Simulation summary

Formula & Symmetry & System & Method & Remark & Result \\
\hline
La2Sb & I4/mmm, #139 & Pb incorporated on the Sb sublattice (Pb_Sb), on 1 of 10 sublattice sites & DFT-PBEsol & - & density of states N(E) averaged over approximately EF ± 0.4 eV 1.178 states/eV per atom \\
Ge2SbAuTe5 & P3m1, #156 & As incorporated on the Te sublattice (As_Te) (next to 6 Ge), on 1 of 20 sublattice sites & DFT-r2SCAN & - & density of states N(E) averaged over approximately EF ± 0.4 eV 0.485 states/eV per atom \\
HfNi5 & F-43m & - & DFT-PBE & doubtful & density of states N(E) averaged over approximately EF ± 0.4 eV 1.113 states/eV per atom; spin polarization near the Fermi level -14.87 % \\
Ti5Nb & P6/mmm & neutral Nb-on-Ti antisite (14-fold site), 36-atom cell & DFT-r2SCAN & - & density of states N(E) averaged over approximately EF ± 0.4 eV 1.176 states/eV per atom \\
Re2Al & I4/mmm, #139 & - & DFT-PBEsol & - & density of states N(E) averaged over approximately EF ± 0.4 eV 0.430 states/eV per atom \\
PdCd3 & Pm-3m & neutral Pd interstitial, 32-atom cell & DFT-PBEsol & - & density of states N(E) averaged over approximately EF ± 0.4 eV 0.315 states/eV per atom \\
La3ScGe3 & P-6m2, #187 & - & DFT-r2SCAN & - & density of states N(E) averaged over approximately EF ± 0.4 eV 0.415 states/eV per atom \\
Ru2Ir5Co5 & P3m1, #156 & Pt incorporated on the Ir sublattice (Pt_Ir) (site 1 of 5), x_Pt = 20% & BLYP & - & density of states N(E) averaged over approximately EF ± 0.4 eV 1.180 states/eV per atom; spin polarization near the Fermi level -11.76 %; total spin moment per cell 7.543 μ_B; highest spin magnetic moment among all atomic sites 1.735 μ_B \\
In3P2As & P-3m1, #164 & Si incorporated on the P sublattice (Si_P), on 1 of 8 sublattice sites & DFT-PBEsol & - & density of states N(E) averaged over approximately EF ± 0.4 eV 0.454 states/eV per atom \\
Nb2W2S3Se5 & P3m1, #156 & neutral S vacancy defect (Vac_S) (site 3 of 3), 36 atoms/cell & GFN1-xTB (tight binding) & - & density of states N(E) averaged over approximately EF ± 0.4 eV 0.560 states/eV per atom \\
LaRu3B2 & P6/mmm, #191 & Y incorporated on the La sublattice (Y_La), x_Y = 16.7% & DFT-r2SCAN & - & density of states N(E) averaged over approximately EF ± 0.4 eV 0.669 states/eV per atom \\
ReMoO6 & P4/mmm, #123 & - & DFT-PBEsol & - & density of states N(E) averaged over approximately EF ± 0.4 eV 0.158 states/eV per atom \\
NbTi3O8 & Cmmm, #65 & - & DFT-PBEsol & doubtful & density of states N(E) averaged over approximately EF ± 0.4 eV 0.357 states/eV per atom \\
CsTeO4 & I4_1/amd, #141 & - & DFT-PBE & - & density of states N(E) averaged over approximately EF ± 0.4 eV 0.818 states/eV per atom \\
K2WBr5Cl & I4mm, #107 & - & DFT-PBEsol & doubtful & density of states N(E) averaged over approximately EF ± 0.4 eV 0.736 states/eV per atom \\
CoNiSi4 & R-3m & neutral Si-on-Co antisite, 24-atom cell & DFT-r2SCAN & - & density of states N(E) averaged over approximately EF ± 0.4 eV 0.229 states/eV per atom \\
Pd5InP & P4/mmm, #123 & S incorporated on the P sublattice (S_P), on 1 of 4 sublattice sites & DFT-r2SCAN & - & density of states N(E) averaged over approximately EF ± 0.4 eV 0.247 states/eV per atom \\
Mo4S2Se3Te3 & Pm & - & DFT (LDA) & - & density of states N(E) averaged over approximately EF ± 0.4 eV 0.372 states/eV per atom \\
Ni6AlSi & P4/mmm, #123 & - & PW91 & doubtful & density of states N(E) averaged over approximately EF ± 0.4 eV 0.698 states/eV per atom \\
AgB & P63/mmc & - & LAK & - & density of states N(E) averaged over approximately EF ± 0.4 eV 0.190 states/eV per atom \\
RuCoAl2 & R-3m, #166 & Fe incorporated on the Co sublattice (Fe_Co), on 1 of 8 sublattice sites & DFT (LDA) & - & density of states N(E) averaged over approximately EF ± 0.4 eV 0.613 states/eV per atom; spin polarization near the Fermi level -17.30 %; total spin moment per cell 2.495 μ_B; highest spin magnetic moment among all atomic sites 1.671 μ_B \\
TaSiAs & P4/nmm, #129 & - & AM05 & - & density of states N(E) averaged over approximately EF ± 0.4 eV 0.236 states/eV per atom \\
TaAl5 & P6_322, #182 & Hg incorporated on the Al sublattice (Hg_Al) (site 2 of 3), x_Hg = 10% & DFT-PBE & - & density of states N(E) averaged over approximately EF ± 0.4 eV 0.503 states/eV per atom \\
GeSi4C & P3m1, #156 & Sb incorporated on the Ge sublattice (Sb_Ge), on 1 of 4 sublattice sites & optB88-vdW & - & density of states N(E) averaged over approximately EF ± 0.4 eV 0.125 states/eV per atom \\